TeO3 in Pnna by DFT-PBEsol -> energy relative to the R-3c structure 20.30 meV/atom
Lu$_2$Se$_3$ in P$\bar{3}$m1, No. 164 by DFT-PBEsol -> energy relative to the R-3c structure 34.27 meV/atom